compound  symmetry  theory  remark  total magnetic moment per atom [Bohr magnetons per atom]
Cs2NaSbBr6  Fm-3m  r²SCAN+rVV10  -  0.00
titania(B)  C2/m  HSE  -  0.00
gallium oxide hydroxide  R3m  r²SCAN+rVV10  -  0.00
Hf6Zr2N  Fm-3m  r²SCAN  -  0.00
MgAuW3N5  R3m  r²SCAN  -  0.00
Ag2In2Te3Se  C2  r²SCAN+rVV10  -  0.00
indium molybdenum oxide In31MoO32  P4mm  r²SCAN  the magnetic order is undecided  0.05
Ba3Pb2O3  I4/mmm  r²SCAN+rVV10  -  0.00
Al2Mo2O8(AsO4)  C2/c  PBE0  the magnetic order is undecided  0.06
Zr2HSe  P4/nmm  r²SCAN+rVV10  -  0.00
erbium gold aluminum oxide Er6AuAl5O18  P21  r²SCAN0  4f moments left out  0.07
magnesium scandium hafnium nitride Mg2Sc3Hf3N8  C2/m  r²SCAN  -  0.00